DFT results

According to r2SCAN ΔSCF, an O atom (neighbours Zn at 2.02 Å (which has 4 O), In at 2.06 Å (5 O), In at 2.16 Å (4 O), In at 2.24 Å (6 O)) in indium zinc oxide (amorphous, 2 In per 1 Zn) (defect-free, quenched sample 1) (remark: not checked against measurements; a learned potential made the glass) has an O 1s BE shift vs. mean O BE of the defect-free film of 0.01 eV.